[r2SCAN] Y2Pt4Ge3Sb (P-4m2): formation energy = -0.88 eV/atom
[HSE06] LiCrP2Se6 (C2): calculated least direct gap = 2.26 eV
[r2SCAN] Cu2MgSiTeSe3 (Cm): shear modulus = 25.2 GPa, Young's modulus = 66.4 GPa, Poisson ratio = 0.32, density = 4.85 g/cm³, hydrostatic bulk modulus = 61.7 GPa, universal anisotropy index = 0.82
[r2SCAN] Y4ScIn5 (P4/mmm): interband ε2 (3 eV) = 12, interband ε2 (5 eV) = 6.6
[r2SCAN] La2Cu3AuGe4 (P-4m2): unscreened plasma energy of free electrons = 4.21 eV, least unscreened plasma energy over polarisations = 3.55 eV, lowest plasmon = 14.27 eV, sunlight absorbed by an opaque piece = 42 %, daylight through a 10 nm film = 23 %, width of hyperbolic range = 0.00 eV
[r2SCAN] In5Sn (R32): formation energy = 0.05 eV/atom
[r²SCAN+rVV10] CaGd2Po4 (P2/m): electrons per atom (filled shells, Gd 5d) = 1.9, band centre from the valence band top (filled shells, Gd 5d) = -2.41 eV, electrons per atom (filled shells, Gd 4f) = 7.1, band centre from the valence band top (filled shells, Gd 4f) = -5.58 eV, electrons per atom (filled shells, Po 6p) = 4.7, band centre from the valence band top (filled shells, Po 6p) = -2.02 eV
[r²SCAN+rVV10] Mg(N3)2·6H2O (Fmmm): mean Bader basin volume (Mg) = 4.6 Å³, mean Bader basin volume (O) = 19.2 Å³, mean Bader basin volume (N) = 14.4 Å³, mean Bader basin volume (H) = 1.9 Å³